DFT results

ZrOsGa (space group P-62m); HISS; calculated Eg 0.00 eV
Mg2GeSiN4 (space group I-4); GW (G0W0@HSE06); calculated Eg 5.30 eV
thallium cadmium zinc fluoride Tl2CdZnF6 (space group P4/mmm), at 4 GPa; DFT-LDA; calculated Eg 3.27 eV
Cr-Pd-Au compound CrPd4Au (space group Pmmm); HSE06 hybrid DFT; calculated Eg 0.00 eV